DFT results

Zn2OSe [P3m1], at 1 GPa / PBEsol / lowest optical phonon at the zone centre (negative if imaginary): 52.26 cm⁻¹
Ge2SnS2Se [P3m1] / r2SCAN (remark: doubtful: it relaxed to a cell whose proportions differ from the given one's by over 8%) / formation energy: -0.2 eV per atom
Al3Co2Mn [P4/mmm, no. 123] / PBEsol / lowest optical phonon at the zone centre (negative if imaginary): 168.8 cm⁻¹
InBi2SbSe6 [Pm, no. 6] / PET-OMat-S (machine-learned potential) / transverse speed of sound in a polycrystal: 1.263 km/s / elastic Debye temperature: 134.4 K
In6Au2AgNi3 [R-3, no. 148], +1.5% (0001) biaxial strain / PET-MAD-S 1.6 (machine-learned potential) / volume: 20 Å³ per atom
Rb2CuAuC4 [Pmmm] / HSE06 (remark: without LO-TO splitting) / highest zone-center phonon frequency: 2081 cm⁻¹
HgZnSe2 [Pmc21] / PBEsol / shear modulus (Hill average): 19.41 GPa / Young's modulus (Hill average): 52.25 GPa / Poisson's ratio (Hill average): 0.346 / longitudinal speed of sound in a polycrystal: 3.450 km/s / transverse speed of sound in a polycrystal: 1.673 km/s / elastic Debye temperature: 190.5 K
CdZnLa3 [Cmcm, no. 63] / SOGGA / volume: 28 Å³ per atom